When B diffusing interstitially in cobalt monoaluminide [Pm-3m, #221] (P_B2H6 = P_H2 = 1 bar, hypothetical dilute solution with compound formation suppressed) is calculated with r2SCAN + harmonic transition-state theory (remark: not checked against measurements; run without spin, though r2SCAN would give the crystal moments), the log₁₀ of the permeability Φ (atoms m⁻¹ s⁻¹) at 100 °C is -29.5, the log₁₀ of the permeability Φ (atoms m⁻¹ s⁻¹) at 400 °C is -4.0 and the log₁₀ of the permeability Φ (atoms m⁻¹ s⁻¹) at 800 °C is 7.9.
We ran HSE06 on r2SCAN+rVV10 geometries on Ge-substituted Pca2₁ ZrO2, 6.25% of cation sites (lattice-matched to the polar phase's (001) plane under -2% biaxial strain, own minimum-energy orientation, cation disorder from a single Zr30Ge2O64 SQS) (remark: not checked against measurements) and found that its calculated energy band gap (counting any defect levels) is 5.37 eV.
We ran r²SCAN on Mo-doped ZnO (P63mc, 6.25% of Zn sites substituted, 2.6×10²¹ cm⁻³) (periodically doped with neutral impurities, r2SCAN cell parameters from before doping, excluding SOC) (remark: the same calculation in HSE06 missed its lab check) and found that its Drude effective mass in the c direction of the dopant-free host with the same number of electrons in rigid bands is 0.570 m_0 and its optical effective mass perpendicular to the c axis (undoped host, rigid bands, same electron concentration) is 0.592 m_0.
When H3PO4-induced splitting of GaCl2(H2O)-NH2 (GaN model cluster) at its Ga–N bond under aqueous conditions (pathway with the entering group first bound to the metal, at 1 M etchant with 3 more explicit waters) is calculated with ωB97M-V/C-PCM//B3LYP-D4 (remark: this method missed its lab check; the change with temperature is unreliable; the metal has fewer neighbors than in many solids, so may react far more easily than its film; the metal may hold too few waters; ωB97M-V's barriers on metals are below measured ones), the log10 of the per-bond transition state theory rate in s⁻¹ at 80 °C in 1 M etchant is 3.9 and the log10 of the per-bond transition state theory rate in s⁻¹ at 160 °C in 1 M etchant is 3.8.
We ran transition-state theory on r2SCAN+rVV10 on the reaction Hf(NEtMe)4 → Hf(NEtMe)3* + NEtMe* (Hf(NEtMe)4 = tetrakis(ethylmethylamido)hafnium) at a full inhibitor layer of butylphosphonic acid (bound by BuPO3H2 → PC4H10O3* + ½ H2; 5.4 per nm²) on pristine Cu(111) (cell footprint 1.48 nm², gas pressure set to 10 Pa) (remark: not checked against measurements; a surface atom is drawn up, over an unknown barrier; from a constrained structure, not a true saddle; its electronic state is in doubt; with estimated vibrations) and found that its log₁₀ of the Arrhenius prefactor for the surface reaction starting from the adsorbed state, in s⁻¹, at 250 °C is 10.9 and its log10 of the rate constant from the adsorbed state in s⁻¹ at 250 °C is -27.2.
When the reaction OsF3(g) + e⁻ → OsF2⁺(g) + F⁻(g) + e⁻ is calculated with CCSD(T)//ωB97X-D3(BJ) (remark: not checked against measurements), the thermochemical threshold Eth(0 K) is 10.16 eV.
When the elementary step Ta(NH3)I3* → Ta(NH2)(HI)I2* on the N termination of ε-TaN(10-11) is calculated with harmonic transition-state theory on RPBE//rev-vdW-DF2 (remark: only an estimate, as no saddle converged), the lg(k_fwd/s⁻¹) at 200 °C is -8.8, the lg(k_fwd/s⁻¹) at 300 °C is -4.8, the lg(k_fwd/s⁻¹) at 400 °C is -2.0 and the log10(k_rev/s⁻¹) at 300 °C is 5.3.
We ran r2SCAN+rVV10 on gadolinium-doped wurtzite Al0.67Sc0.33N (8.33% of cation sites) (zero stress, one Al28Sc16Gd4N48 special quasirandom structure (SQS)) (remark: the same calculation in HSE06 missed its lab check; 4f levels left out) and found that its calculated energy band gap (counting any defect levels) is 3.39 eV.
When the reaction Rh(C2H4)2Cp(g) + 1/2 H2(g) → Rh(s) + CpH(g) + 2 C2H4(g) is calculated with rev-vdW-DF2 (remark: this method missed its lab check, putting depositions too far uphill), the reaction energy (electronic) is 0.31 eV, the reaction free energy at 200 °C with each gas at 1 bar is -0.92 eV, the reaction free energy at 300 °C with each gas at 1 bar is -1.16 eV and the reaction free energy at 400 °C with each gas at 1 bar is -1.40 eV.
We ran PBEsol on NaCl-type GaN with Lu substituting 25% of the cations (zero stress, one Ga36Lu12N48 special quasirandom structure (SQS)) (remark: the same calculation in HSE06 missed its lab check) and found that its calculated energy band gap (counting any defect levels) is 1.16 eV.
When the reaction Ru(cymene)(chd) → C16H21Ru* + H* (by C-H scission; Ru(cymene)(chd) = (1,3-cyclohexadiene)(p-cymene)ruthenium) at a full inhibitor layer of bis(dimethylamino)dimethylsilane (bound by SiMe2(NMe2)2 → SiC6H17N2* + ½ H2; 1.9 per nm²) on pristine Ru(0001) (1.57 nm² periodic slab model) is calculated with r2SCAN+rVV10 (remark: an unconfirmed saddle; the inhibitors move aside, over an unknown barrier), the Bader net atomic charge of the reacting Ru at the saddle point is -0.03 e, the Bader net atomic charge of the reacting C at the saddle point is -0.23 e and the Bader net atomic charge of the reacting H at the saddle point is -0.07 e.
When W(CO)6 adsorbed on fluorinated wurtzite ZnO(10-10), with 11.9 F per nm² (coverage 0.75 per nm², intact) is calculated with r2SCAN+rVV10 (remark: the surface is metastable, as it has a lower form), the surface distortion energy is 0.09 eV, the E_def(adsorbate) is 0.02 eV, the interaction energy of the deformed adsorbate and surface is -0.87 eV and the nonlocal dispersion contribution to the adsorption energy is -0.50 eV.